[DFT-PBEsol] V5Ru2Fe (I4/mmm), +1% uniaxial strain along [001]: electronic density of states near the Fermi level (within about 0.2 eV) = 0.857 states/eV per atom, energy relative to the unstrained structure = 1.275 meV atom⁻¹, uniaxial stress (tension positive) = 3.595 GPa
[DFT-PBEsol] In1 K1 S2 (Pna21), -1% biaxial strain in the (100) plane: energy relative to the unstrained structure = 1.204 meV atom⁻¹, half-trace of the in-plane stress tensor (compression negative) = -0.668 GPa
[PET-OMat-S (machine-learned potential)] W4Ta3ReSn4 (Amm2): formation energy = 0.1 eV per atom
[SG4] Au2 Cu5 Ni1 (Pmmm), on the lattice of NiZn2Cu5: electronic density of states near the Fermi level (within about 0.2 eV) = 0.380 states/eV per atom
[DFT-PBEsol] Pu2Au2In (P4/mbm) (remark: not the ground state; without LO-TO splitting): top zone-centre optical mode = 136 1/cm
[r2SCAN+rVV10] C6 Cl4 Ru2 Se6 (C2/m), at 2 GPa: calculated min. direct gap = 1.421 eV
[HSE06+D3] Cl2 H5 N1 (Imm2) (remark: doubtful): reciprocal of the direction-averaged inverse hole effective mass = 1.777 m0
[DFT-HSE06] Al5 Cu2 Ni1 Rh2 (Cm): electronic density of states near the Fermi level (within about 0.2 eV) = 0.319 states/eV per atom
[r2SCAN+D3(BJ)] Hf1 S5 (Cmcm): formation energy = -0.9 eV per atom
[DFT-r2SCAN] As3 Pb1 Pd4 Sr2 (P-4m2): average volume per atom = 21 Å³/atom
[DFT-PBEsol] Pb5HgSSe5 (R3): CBM effective mass = 0.46 m0
[SevenNet-l3i5+D3(BJ) (machine-learned potential)] Be1 Os1 Si1 (I4mm): average volume per atom = 11 Å³/atom